Calculated properties

Crystal, Space group, Case, Functional, Calculated E_gap [eV], experiment
orthorhombic MgSiO3 (magnesium metasilicate), "Pmn2_1, No. 31", pressurized to 2 GPa, DFT-PBE, 3.41, "MgSiO3 (enstatite, Pbca) at ambient pressure: band gap = 8.8 eV (300 K, normal-incidence specular reflectance)"
Ga3AlN4, Amm2, -, HSE06@PBE, 3.54, "Al0.25Ga0.75N (alloy, amorphous): optical gap = 4.1 eV (film, from transmission cutoff near 300 nm, UV-visible transmission)"
trigonal tantalum niobium titanium nitride (Ta2NbTiN4), "P3m1, No. 156", -, r2SCAN+SOC, 0.00, -
SnSi5, P3m1, -, DFT-HSE06, 0.75, -